## NbSeS in P-3m1, No. 164, ordering with P-3m1 symmetry, 25% of pairs unlike
HSE06+D3(BJ) results
calculated bandgap: 0.0 eV